Simulation summary

According to r²SCAN, LiSnS2 (R-3m) has a principal component of the electric field gradient at the lithium site of 0.00 ×10²¹ V/m², a principal component of the electric field gradient at the tin site of 0.76 ×10²¹ V/m², a Sn-site field-gradient asymmetry parameter of 0.00, a principal component of the electric field gradient at the sulfur site of 1.52 ×10²¹ V/m², a S-site field-gradient asymmetry parameter of 0.00 and a S quadrupolar coupling magnitude of 2.55 MHz. According to r²SCAN, NbMo2Si6 (C222) has an average Bader charge of Nb of 0.84 e, an average Bader charge of Mo of 0.24 e and an average Bader charge of Si of -0.22 e. According to r2SCAN+rVV10, C32H26CoF6N4O6 (P-1) has a net spin moment of 0.04 μB per atom. At the r²SCAN level, Ga4Bi (Imma) (remark: elastically unstable) shows an elastic stiffness constant C11 of 70.1 GPa, an elastic stiffness constant C12 of 37.2 GPa, an elastic stiffness constant C13 of 40.0 GPa, an elastic stiffness constant C22 of 68.4 GPa, an elastic stiffness constant C23 of 37.2 GPa and an elastic stiffness constant C33 of 83.8 GPa. At the r2SCAN+rVV10 shifted to the HSE06 gap level, BaAl4Te7 (Pc) shows a theoretical absorption onset relative to the band gap of 0.32 eV, an E_onset (direct absorption, α = 10/μm) of 3.27 eV, an α_dir(589 nm) of 0.00 per μm and a theoretical maximum power conversion efficiency of a 0.5 μm thick solar cell from direct absorption of 8.9 %. At the r²SCAN level, KLaTi2O6 (C2/c) shows a DOS effective mass md* of the conduction band of 7.8 m0, an effective density of states in the conduction band at 300 K of 5.5e+20 per cm³, an energy of the next conduction band above the lowest one of 0.00 eV, an effective mass of holes of 5.7 m0, a valence-band density-of-states effective mass of 6.9 m0 and a valence band effective density of states Nv at 300 K of 4.6e+20 per cm³. According to r²SCAN, AgCrP2S6 (P2/c) has a magnetic ordering temperature in the mean-field approximation of 191 K, a paramagnetic Curie temperature θp of -148 K, a bandwidth of spin-wave excitations of 38 meV and a largest spin-wave velocity of 17 km s⁻¹. According to r2SCAN+rVV10 shifted to the HSE06 gap, CsYTiSe4 (P21/m) has a theoretical absorption onset relative to the band gap of 0.15 eV, an E_onset (direct absorption, α = 10/μm) of 2.83 eV, an α_dir(589 nm) of 0.00 per μm and a theoretical maximum power conversion efficiency of a 0.5 μm thick solar cell from direct absorption of 9.1 %.